Calculated properties

## an extra Ru atom in amorphous MgSiO3, charge +1, mean over cells
DD-PBE0 on r²SCAN geometries results
remark: not checked against measurements; a learned potential made the glass; a lower path may be missing
E_m for migration 10 Å away from the lowest-energy site: 2.00 eV

## Si1 Zr1 (Cmcm, #63), complex of one Zr atom on an Si site and one Si vacancy
PBEsol + transition-state theory with r²SCAN vibrations results
remark: the same calculation in r2SCAN missed its lab check on diffusion in compounds
base-10 logarithm of the c-axis defect diffusivity in cm²/s at 300 °C: -23.5

## a regular Zn-O bond near the interface of amorphous HfO2 on amorphous InGaZn4O7, 0.2 Å into the amorphous HfO2 from interface 1, total charge 0, reaction: among the atoms of Zn-O + HF, a step that breaks Zn-O, Zn-O, Hf-O, Hf-F, Hf-O, Hf-O, Hf-F, Hf-O and O-H and forms Ga-O, Hf-O, Hf-O, Hf-O, Hf-F, Hf-F and O-H
DFT-r2SCAN results
remark: one path at one site in one model; a more direct path may be much lower; not checked against measurements
forward reaction barrier: 1.60 eV
E_a,rev: 1.23 eV

## W(110) (clean) vs. a-SiO2 (4.1 OH nm⁻²), initial uptake of dichlorobis(cyclopentadienyl)hafnium after the inhibitor acetic acid (100 Pa; a layer with a one-molecule gap in each cell wherever it stays), under 10 Pa of precursor
transition-state theory on rev-vdW-DF2//r²SCAN+rVV10 (no better than guessing on published processes) results
remark: this method missed its lab check on sticking probabilities; first steps on ideal surfaces, not a film's selectivity; one patch of a glass that a learned potential made; the reference surface relaxed to a lower form; the slab has a lower form; this approach missed its lab check on selectivity; uptake on SiO2 may be too high; uptake on W(110) is rough
orders of magnitude by which uptake on W(110) is faster than on SiO2 at 150 °C: -17.8

## Nb2O5 with an amorphous structure, reaction Nb-O + H2O → Nb-OH + H-O of one molecule with one Nb-O bond, breaking one 1.86 Å bond picked so that both TS and product lie low in energy, where the target Nb has 5 bonds to O and the outgoing O has 2 to Nb meeting at 110°
PBE0-D3(BJ) on r²SCAN+rVV10 geometries results
remark: not checked against measurements; a learned potential made the glass; other bonds change too; the search is unsure in glasses with a metal; counted from a lower form of the glass
reactant complex energy with respect to the isolated molecule and the empty glass: -0.99 eV

## reaction ReOCl(g) → ReCl(g) + O(g)
r²SCAN-D4//ωB97X-D3(BJ) results
remark: not checked against measurements; a ground state's spin is unsure
energy required to break the bond at T = 0 K: 7.13 eV

## W/1H-WS2 free-standing monolayer with two adjacent top-face S monovacancies (one W atom), adsorbed from above, 79-atom sheet supercell
HSE06+rVV10 on r²SCAN+rVV10 geometries results
HOMO energy referenced to vacuum at the atom-bearing face: -5.33 eV
LUMO energy referenced to vacuum at the atom-bearing face: -4.16 eV

## Si(110) surface with its remaining dangling bonds terminated by H, reaction GeH2(g) → GeH2* (addition to dangling bonds; the Ge atom bridges the two sites) at two bonded surface atoms (bare Ge and bare Ge), slab model with a 1.25 nm² lateral cell
HSE06-D3(BJ)//r²SCAN+rVV10 with a CCSD(T) cluster correction results
remark: not checked against measurements
ΔE_rxn from the separated reactants to the product: -2.30 eV

## fluorine incorporated in place of oxygen in an amorphous oxide of In, Ga and Zn in the atomic ratio 1:1:2, n-type limit (E_F at the CBM), chemical potentials set by ½F2 and ½O2, original first shell of the O site: Ga at 1.83 Å, Zn at 1.95, 1.97 and 2.05 Å
DFT-r2SCAN results
remark: a learned potential made the glass; not checked against measurements; one site in one model
E_form, charge state +1: -0.60 eV
E_form, charge state -1: 1.10 eV

## Al1 Zr1 (Cmcm, #63), Zr vacancy defect
r²SCAN + dilute-defect thermodynamics results
remark: this method missed its lab check on diffusion in compounds; uses lower magnetic states in which it wasn't relaxed
effective formation energy at 300 °C in the stoichiometric crystal: 3.06 eV
effective formation energy at 300 °C with 0.2 at.% excess Al: 2.38 eV
effective formation energy at 300 °C with 0.2 at.% excess Zr: 3.74 eV

## Mn substitutional at the Se site of freestanding single-layer 2H-WSe2
DFT-HSE06 results
remark: such sites, shapes and spins missed their lab check
shortest Mn–W bond length, charge state +1: 2.69 Å
Bader charge of the Mn atom in charge state +1: 0.74 e
shortest Mn–W bond length, charge state 0: 2.68 Å
Bader charge of the Mn atom in charge state 0: 0.66 e
shortest Mn–W bond length, charge state -1: 2.67 Å
Bader charge of the Mn atom in charge state -1: 0.65 e

## gas-phase dissociation tBuCl⁻ (in loosely held pieces) → tBu⁻ + Cl, parent molecule: tert-butyl chloride
ωB97M-V//ωB97X-D3(BJ) results
remark: not checked against measurements
0 K dissociation energy: 4.04 eV

## MoCl4(ads) → MoCl3(ads) + Cl(ads) on hexagonal MoSi2(10-11) (Si termination)
RPBE//rev-vdW-DF2 results
remark: the surface itself rearranges; the barrier may be too low, as DFT didn't follow the whole path
activation barrier relative to the adsorbed reactant: 0.17 eV
saddle-point energy with respect to the gaseous reactant: -0.61 eV

## Mn at the fcc Cu Σ13(320)[001] STGB, substitutional at Cu site, 1.45 solute atoms/nm²
PBEsol + Landauer transport results
remark: the same calculation in r2SCAN missed its lab check on pure metals' clean boundaries; what a magnetic solute adds depends strongly on the functional; may not be converged
solute-induced increase in specific grain boundary resistance: 0.060 fΩ m²
RA product: 0.176 fΩ m²
average reflection probability R: 17.0 %
G/A (Landauer): 0.9678 ×10¹⁵ S/m²

## Xe + Lu system (two neutral atoms in free space), lowest state identified, spin-unrestricted SCF
scalar-relativistic r²SCAN results
⟨S²⟩ value at R = 0.9 Å: 0.75
⟨S²⟩ value at R = 1 Å: 0.75
⟨S²⟩ value at R = 1.1 Å: 0.77
⟨S²⟩ value at R = 1.2 Å: 0.77
⟨S²⟩ value at R = 1.3 Å: 0.79
⟨S²⟩ value at R = 1.4 Å: 3.76

## t-Hf0.5Zr0.5O2 (space group P42/nmc) with 6.25% Sc on cation sites, 1.56% compensating V_O and 3.12% uncompensated V_O, each per O site, zero external stress, random alloy modelled by one Hf15Zr15Sc2O61 SQS
r²SCAN+rVV10 results
remark: the tetragonal cell is distorted, and is tetragonal only on average
density ρ: 8.022 g/cm³
effective frequency of the polar lattice vibrations: 219 cm⁻¹

## gas-phase reaction Sn(tBu)Cl3 → SnHCl3 + Me2C=CH2
PBE0-D3(BJ) results
remark: not checked against measurements
single-step enthalpy barrier at 298 K: 309.6 kJ/mol
molar entropy of activation for one step at 298 K and 1 bar: 0 J/(mol K)

## (111)-oriented CoSi2 with a bare surface ending in the atomic planes Si, Co, Si, surface Si atom (bonded to 4 Co and 2 Si, and to C of the adsorbate; 1.0 Å below the adsorbate-free surface's top heavy atom) beside reacted CF (split into C (on Si) and F (on Si)), coverage 0.91 × 10¹⁴ cm⁻²
r²SCAN on r²SCAN+rVV10 geometries results
remark: other products may be lower
Si Bader charge (ground state): 0.91 e
Bader atomic charge q(Si) in the core-hole final state, hole charge counted: -0.04 e

## otherwise H-terminated Si(001)-2×1, band of the Ge-B stretch of BH2 bonded to Ge and Si (mixed with the bend of SiH bonded to B and two Si; one mode per cell) at the reacting site after the step BH3(g) → BH2* + H* (at the two atoms of one dimer (bare Si and bare Ge)), computational cell 2.4 nm² in area
r²SCAN+rVV10 results
remark: the product may have lower forms
mean length of the bonds involved in the stretch: 1.990 Å
axial component of the bond's Cartesian interatomic force constant: 11.2 eV/Å²
portion of the band attributable to the stated motion: 47 %

## single Sb-for-Mo substitution 0.6 Å under the terminating Si plane of Mo3Si(110), off-site relaxation of Sb
r²SCAN+rVV10 on rescaled rev-vdW-DF2 geometries results
remark: the same calculation in rev-vdW-DF2 missed its lab check on pure metals
energy change on replacing one molybdenum atom with antimony drawn from gaseous SbH3 less 3/2 H2, the removed atom going to solid molybdenum: -0.74 eV
seg. energy (ref. like site at depth 4.1 Å, negative favors this site): -2.55 eV

## α-In2Se3-structured Ga2Se3 single layer, relaxed from a polar start, fourfold metal below and sixfold above
r²SCAN+rVV10 results
lattice parameter: 3.776 Å

## amorphous In-Ga-Zn oxide (In:Ga:Zn = 5:1:6), O atom (bonded to 2 In and 2 Zn; 2.94 Å from the defect) at an O vacancy holding one H (charge -1; as H on metal; the missing O was bonded to 3 In; nearest metals In at 1.9 Å, In at 2.2 Å, In at 2.4 Å, In at 2.5 Å and Ga at 3.6 Å)
LAK on r²SCAN geometries results
remark: such values missed their lab check; a learned potential made the glass; it may ionize in a larger cell; metals trap two of the electrons, and in HSE06 such forms are almost never as stable as charge +1; includes a lasting rearrangement of the glass
oxygen-17 quadrupolar coupling C_Q: -1.18 MHz

## Zn + Hf system (two neutral atoms in free space), lowest-energy electronic solution found
scalar-relativistic r²SCAN results
highest occupied one-electron energy level at an internuclear separation of 0.35 Å: -5.78 eV
highest occupied one-electron energy level at an internuclear separation of 0.4 Å: -7.40 eV
highest occupied one-electron energy level at an internuclear separation of 0.45 Å: -6.37 eV
highest occupied one-electron energy level at an internuclear separation of 0.5 Å: -5.53 eV
highest occupied one-electron energy level at an internuclear separation of 0.6 Å: -4.21 eV
highest occupied one-electron energy level at an internuclear separation of 0.7 Å: -4.69 eV

## gas-phase dissociative ionization e⁻ + MePO3H2 → CH3PO2OH + H⁺ + 2 e⁻, parent molecule: methylphosphonic acid
PBE0-D3(BJ)//ωB97X-D3(BJ) results
remark: not checked against measurements
thermochemical threshold E_th(0 K): 18.23 eV